Computed values

Q: What does r2SCAN on r2SCAN+rVV10 geometries give for a surface Si atom (bonded to 3 N and H; 0.4 Å below the adsorbate-free surface's top heavy atom) beside intact adsorbed SiH3(NiPr2) on clean (0001) surface of β-Si₃N₄ (coverage 0.67 per nm²) (remark: the surface is metastable, as it has a lower form; at best metastable, as a reacted form is lower)?
A: The Si Bader charge (ground state) is 2.96 e and the QTAIM charge of Si in the presence of the core hole, including the hole's charge is 2.71 e.

Task: estimate the RPBE//r2SCAN+rVV10 result for the reaction O-Zr(C5H5)(NMe2)2* + O3 → O-Zr(C5H5)(NMe2)(NMeCH2-OOOH)* (oxidant's insertion; following O-H* + ZrCp(NMe2)3 → O-Zr(C5H5)(NMe2)2* + HNMe2; the grafted Zr is bonded to one O of the surface) on SiO₂(101) surface (α-cristobalite) bearing 4.9 OH/nm² as single silanols (1.63 nm² cell) (remark: not checked against measurements).
Answer: reaction energy with the separated reactants as the zero of energy, to the product -1.60 eV

Task: estimate the LAK with a full core hole on r2SCAN geometries result for an O atom (neighbours Ga at 1.92 Å (which has 3 O), Zn at 1.93 Å (3 O), Zn at 1.94 Å (4 O), Zn at 2.08 Å (4 O); 2.83 Å from the defect) at an O vacancy (charge 0; the missing O was bonded to 2 Ga and 1 Zn; nearest metals Ga at 1.5 Å, Ga at 1.6 Å, Zn at 1.9 Å, Zn at 3.1 Å and Ga at 3.7 Å) in a-InGaZnO₄ (low density, 5.24 g/cc) (1 eV broadening, energy scale calibrated to ZnO's measured peak) (remark: such values missed their lab check; a learned potential made the glass).
Answer: O K-edge absorption onset at a cross section of 0.25 Mb 532.05 eV, E_centroid (O K-edge XAS, 528–548 eV) 538.84 eV, O K-edge XAS peak position (1st of 4 peaks) 534.6 eV, O K-edge absorption peak energy (2nd of 4 peaks) 536.8 eV, O K-edge photoabsorption peak location (no. 3 of 4) 540.0 eV and O K-edge XANES peak energy (peak 4 of 4) 545.3 eV

Q: What does HSE06 on r2SCAN geometries give for a Zn atom (bonded to 4 O at 1.88 to 2.06 Å) in amorphous indium gallium zinc oxide with an atomic ratio of In:Ga:Zn = 1:3:6 (defect-free, quenched sample 8) (remark: such values missed their lab check; a learned potential made the glass; the sign means little, as η is near 1)?
A: The ⁶⁷Zn quadrupolar coupling constant C_Q is 24.7 MHz.

Task: estimate the dielectric-dependent r2SCAN hybrid on r2SCAN geometries result for Cr_Si at the perfect screw dislocation in Si in Fd3̄m (Burgers vector 1/2⟨110⟩, line along ⟨110⟩, core structure: glide set, reconstructed with a double period, one defect per 15.4 Å of line) (remark: the same calculation in r2SCAN missed its lab check).
Answer: binding energy to the dislocation (positive = attractive) for a mid-gap Fermi level, charge state -1 at the core and 0 in the bulk 1.11 eV

Task: estimate the RPBE at r2SCAN's lattice result for the (B_Ga–Nᵢ) defect complex in wurtzite GaN (charge -1, Cs symmetry, local vibrational mode: the 3rd highest of 10, shared by the defect's N and B).
Answer: ν_harm 815 1/cm

Task: estimate the r2SCAN with a full core hole result for an O atom (neighbours Ga at 2.07 Å (which has 4 O), In at 2.16 Å (4 O), In at 2.18 Å (5 O), Zn at 2.18 Å (5 O); 2.15 Å from the defect) at an O vacancy (charge 0; the missing O was bonded to 2 In and 1 Ga; nearest metals In at 1.6 Å, Ga at 1.7 Å, In at 2.4 Å, Zn at 3.3 Å and In at 3.6 Å) in amorphous indium gallium zinc oxide with an atomic ratio of In:Ga:Zn = 5:1:6 (1 eV broadening, energy scale calibrated to ZnO's measured peak) (remark: such values missed their lab check; a learned potential made the glass; it may ionize in a larger cell).
Answer: O K-edge absorption onset at a cross section of 0.25 Mb 531.11 eV, E_centroid (O K-edge XAS, 528–548 eV) 538.17 eV, O K-edge XAS peak position (1st of 3 peaks) 532.6 eV, O K-edge absorption peak energy (2nd of 3 peaks) 541.5 eV and O K-edge photoabsorption peak location (no. 3 of 3) 546.3 eV

Task: estimate the r2SCAN on r2SCAN+rVV10 geometries result for a Si atom (in ClH2Si; bonded to 2 H and Cl, and to O of the surface) of reacted SiH2Cl2 (split into ClH2Si (on O) and Cl (on Zn)) on hydroxylated (0001) surface of wurtzite ZnO with 5.6 bridging OH groups per nm² (coverage 0.92 per nm²) (remark: the slab has an unscreened polarization field; other products may be lower).
Answer: Si Bader charge (ground state) 2.85 e, QTAIM charge of Si in the presence of the core hole, including the hole's charge 2.31 e and change in adsorbate Bader electron population from the ground state to the core-hole state (overestimates electron transfer) 0.34

Q: What does rev-vdW-DF2 on r2SCAN+rVV10 geometries give for the reaction Hf-O + HCl → Hf-Cl + H-O of one molecule with one Hf-O bond in amorphous HfAl2O5 (at one 3.89 Å bond picked for a low transition state and for a low product, with the attacked Hf bonded to 6 O, and the leaving O to 1 Al and 2 Hf at angles of 64°, 67° and 134° to the bond) (remark: the same calculation in r2SCAN+rVV10 missed its lab check on reaction energies; a learned potential made the glass; other bonds change too; the search is unsure in glasses with a metal; the molecule falls apart with no barrier; the attacked bond doesn't fully break; counted from a lower form of the glass)?
A: The product-state energy with the free molecule plus empty glass as the zero of energy (negative = more stable) is -0.58 eV.

Q: What does r2SCAN+rVV10 give for a free-standing (110) film of 4 cation layers cut from rutile (P42/mnm) GeO2 (2×1 cell, with 2 HCl taken up on each face per 36 Å² cell) (remark: not checked against measurements)?
A: The surface stress along the 5.75 Å cell edge (tensile positive) is -3.19 N/m, the surface stress f⊥ (perpendicular to the 5.75 Å cell edge, positive for tension) is 0.29 N/m and the magnitude of the shear component of the surface stress along the 5.75 Å axis is 0.00 N/m.

Task: estimate the HSE06 on r2SCAN geometries result for an In atom (bonded to 6 O at 2.06 to 2.37 Å) (the lower in coupling of 2 such) in amorphous In-Ga oxide (In:Ga = 2:1) (defect-free, quenched sample 4) (remark: such values missed their lab check, which had only other elements; a learned potential made the glass).
Answer: nuclear quadrupole interaction constant C_Q(¹¹⁵In) -194 MHz

Task: estimate the DFT-r2SCAN result for B₂Hf in P6/mmm (AlB2-type structure, in shear on (0001) along [2-1-10], other stresses relaxed).
Answer: true stress in shear at 1.4% strain 3.81 GPa, true stress in shear at 3.5% strain 9.45 GPa, true stress in shear at 7% strain 18.4 GPa, true stress in shear at 10.5% strain 26.4 GPa, true stress in shear at 14% strain 33.1 GPa and true stress in shear at 17.5% strain 38.3 GPa

Task: estimate the rev-vdW-DF2//r2SCAN+rVV10 result for the reaction (O)2AlEt* + H2O → (O)2Al(OH)* + C2H6 (co-reactant's ligand exchange; following O-H* + AlEt3 → O-AlEt2* + C2H6 and then O-H* + O-AlEt2* → (O)2AlEt* + C2H6; the grafted Al is bonded to two O and one OH of the surface) on hydroxylated α-Al₂O₃(0001) with 15.3 bridging OH/nm² (1.37 nm² cell) (remark: not checked against measurements).
Answer: pre-reaction adsorption energy, negative when bound -0.62 eV, E_rxn (separated products vs. separated reactants) -1.50 eV, reaction energy to the adsorbed product state, referenced to the separated reactants, before desorption -1.73 eV and energy cost of desorbing the gaseous product from the surface 0.22 eV

Q: What does DFT-r2SCAN give for the (Se_As–V_As) defect complex in zincblende AsGa in F4̄3m (net spin 1 μB at charge +1 and 0 μB at charge 0) (remark: one charge is never the lowest (negative U); one vibration describes it poorly; such values missed their lab check)?
A: The effective phonon energy at charge +1, +1/0 configuration coordinate is 8 meV, the Huang–Rhys factor for lattice relaxation after the charge-state change +1 → 0, evaluated in charge state 0 is 32, the effective phonon energy at charge 0, +1/0 configuration coordinate is 10 meV and the FWHM at 0 K of the luminescence from electron capture by a centre of charge +1 is 0.06 eV.

Q: What does RPBE give for Cu self-diffusion along the coincidence interface of Cu(111) with N-terminated TiN(111) (matched at 4:3 surface cells, rotated by 30°, TiN strained by -2.4% and -2.4%) (remark: the same calculation in r2SCAN missed its lab check; an idealized interface; may depend on the cell's width)?
A: The Cu self-interstitial formation energy is 2.27 eV.

Task: estimate the DD-PBE0 on HSE06 geometries result for the (In_Ga–V_O) defect complex in monoclinic Ga₂O₃ (charge +1, spin 1/2, on the Ga site with 4 O at a mean 1.84 Å and the O site with 3 Ga at a mean 1.91 Å, about Cs symmetry, nucleus: O with 4 Ga at 1.92 to 2.08 Å, 3.99 Å from the atom with the most spin) (remark: this charge is never the stable one; the sign means little, as η is near 1).
Answer: CQ(¹⁷O) -2.45 MHz

Q: What does rev-vdW-DF2 give for NH₃(ads) on Cl-precovered Mo(321) with an Cl areal density of 7.2 × 10^14 cm⁻² (1.11 nm² cell)?
A: The net QTAIM charge on the adsorbate is 0.09 e, the work-function difference between the surface with and without the adsorbate is -0.22 eV and the top harmonic vibrational frequency of the adsorbed species is 3397 1/cm.

Task: estimate the DFT-r2SCAN result for cleavage fracture on a (100) plane decorated with S_Cu substitutional defects in Cu in Fm3̄m (3.92 S per nm² or 1 per 4 primitive cells of the plane, neutral cell, cut between atomic planes 1.79 Å apart).
Answer: traction at a rigid opening displacement of 2.2 Å 3.82 GPa

Task: estimate the DFT-HSE06 result for a La_Pb center in galena (PbS) in Fm3̄m (remark: a further charge may be stable; this method missed its lab check).
Answer: most positive stable charge 1 e and lowest stable charge state q 0.00 e

Task: estimate the DFT-PBEsol result for grain boundary diffusion of Nb along the Σ5 (310)[001] symmetric tilt grain boundary in fcc Rh (remark: the same calculation in r2SCAN missed its lab check; may depend on the cell's width).
Answer: activation energy for diffusion along [001] (including any defect formation energy) 1.69 eV, change in diffusion activation energy from bulk to boundary (direction of lowest activation energy) -2.34 eV and activation energy in the easiest direction minus the bulk value, plus the segregation energy -2.56 eV

Task: estimate the DFT-r2SCAN result for Os on Ti's site in rutile TiO2 in P42/mnm (net spin 3 μB at charge +1 and 2 μB at charge 0) (remark: depends on the cell's size; the host also self-traps holes; such values missed their lab check).
Answer: FWHM at 0 K of the luminescence from hole capture by a centre of charge 0 0.50 eV

Q: What does optB88-vdW//rev-vdW-DF2 give for the reaction AlCpCl2* → AlCpCl* + Cl* on Al/Cu-terminated θ-CuAl2(101) (remark: the same calculation in rev-vdW-DF2 missed its lab check)?
A: The energy barrier for the surface reaction from the adsorbed initial state is 0.08 eV and the Ea,app (from the gas-phase reactant) is -1.66 eV.

Task: estimate the B3LYP-D4/C-PCM result for the first intermediate in the aqueous cleavage of the Si-O bond of SiF-O at a bridgehead of the cage Si(OSiH2O)3SiH (a cluster model of SiO2) by HF with H3O⁺ (3 further explicit waters, etchant at 1 mol/L, its parts already together, associative path; at this point: adduct).
Answer: r(Si–O_leaving) 1.806 Å

Task: estimate the r2SCAN+rVV10 on rescaled rev-vdW-DF2 geometries result for Ni in place of one N atom 2.4 Å below the N-terminated ε-TaN(10-11) surface (remark: the same calculation in rev-vdW-DF2 missed its lab check on pure metals).
Answer: substitution energy (Ni taken from ferromagnetic solid Ni, N returned to gaseous NH3 minus 3/2 H2) 5.03 eV and segregation energy ΔE_seg referenced to a like site 4.8 Å beneath the surface (negative values favour this site) -0.90 eV

Q: What does rev-vdW-DF2 give for the reaction SiHCl3* → SiCl3* + H* on Si-terminated tetragonal WSi2(112) precovered with 8.0 Cl per nm² (1.24 nm² cell) (remark: this method missed its lab check on clean surfaces' barriers; the surface itself rearranges; the layer rearranges into a lower form than its reference; counts from the reactant's rearranged layer; the top may be too high, as its layer is in a higher form than the reactant's; may include a further rebuilding of the surface)?
A: The energy barrier for the surface reaction from the adsorbed initial state is 2.95 eV.

Task: estimate the PBEsol ΔSCF on r2SCAN+rVV10 geometries result for an O atom (bonded to W) of intact adsorbed WOCl4 on Ir(111), with a quarter layer of O in fcc hollows (2×2) (coverage 0.98 per nm²) (remark: not checked against measurements; partly dissociated, with a bond stretched by over 18%; at best metastable, as a reacted form is lower; a bond of the surface opens).
Answer: ΔBE(O 1s) vs. O bonded to W in WOCl₄(g) (adsorbate-free surface work function Φ added) -3.19 eV

Task: estimate the r2SCAN ΔSCF on r2SCAN+rVV10 geometries result for a C atom (bonded to H and 2 C, and to Ru of the surface; C-C 1.43 to 1.46 Å, C-surface Ru 2.22 Å) of intact adsorbed Ru(acac)3 on adsorbate-free Ru(0001) (coverage 0.63 per nm²) (remark: its lab check passed, but had no case like this; partly dissociated, with a bond stretched by over 18%).
Answer: C 1s binding energy (referenced to the Fermi level, calibrated to one measured line) 284.01 eV

Task: estimate the transition-state theory on RPBE//r2SCAN+rVV10 result for the reaction H* + H* → H2(g) (recombinative desorption) at two bonded surface atoms (In-H and P-H) on otherwise clean InP(110) (1.47 nm² cell) (remark: r2SCAN+rVV10 missed its lab check on barriers; a higher saddle may lie on the way).
Answer: log10[k(400 °C)/s⁻¹] 2.0, log10[k(550 °C)/s⁻¹] 4.0 and log10[k(700 °C)/s⁻¹] 5.4

Q: What does HSE06 on r2SCAN geometries give for an extra Ag atom in amorphous Zr2Al2O7 (charge -1, Fermi level at mid-gap, mean over cells' lowest sites) (remark: not checked against measurements; a learned potential made the glass; charge or spin leaves the guest in some cells)?
A: The incorporation energy relative to an isolated Ag atom is 2.28 eV.

Q: What does DFT-r2SCAN give for Pd at an Ti site in a-Ru₅₀Ti₅₀ (mean over sites) (remark: not checked against measurements; a learned potential made the glass; only 1 site gave a value)?
A: The formation energy of the substitutional atom, bulk Pd and Ti references is 0.62 eV.

Task: estimate the r2SCAN+rVV10 result for a neutral Sb atom on As's site in bare GaAs (110) slab subjected to +3.0% in-plane strain (1.44 nm² cell).
Answer: average bond length between Sb in the outermost atomic layer and its host neighbors 2.64 Å, mean Sb–host bond length d_avg at a site in the second atomic layer 2.63 Å, mean Sb–host bond distance with Sb in the 3rd atomic layer 2.63 Å, average bond length between Sb and its host neighbors in the fourth atomic layer 2.62 Å and mean distance from antimony in the sixth atomic layer to its bonded host neighbours 2.62 Å

Task: estimate the LDA on r2SCAN+rVV10 geometries result for a shorted capacitor of polar (Pca21) ZrO2 (001) between Mo(110) electrodes (10 cation planes thick, bcc Mo strained to fit the film, abrupt single-domain model, polarization counted from cubic fluorite) (remark: the same calculation in HSE06 missed its lab check).
Answer: n-type Schottky barrier with polarisation pointing away from the interface 1.16 eV, Φn (P pointing toward the interface) 1.13 eV, φBp at the interface where P points from the electrode into the film 2.64 eV and hole barrier Φh at the interface with positive bound polarization charge 2.67 eV